According to DD-PBE0 on HSE06 geometries, a C dopant on an O site (C_O) in monoclinic hafnium oxide (space group P2₁/c, no. 14) (charge +3, spin 1/2, on the O site with 3 Hf at a mean 2.08 Å, about C1 symmetry, nucleus: Hf with 7 O at 2.07 to 2.20 Å, 2.91 Å from the atom with the most spin) (remark: the isotropic part lacks core polarization) has a ¹⁷⁷Hf Fermi contact hyperfine interaction of 14.9 MHz and a dipolar ¹⁷⁷Hf hyperfine coupling constant T (A∥ = a_iso + 2T) of 1.76 MHz.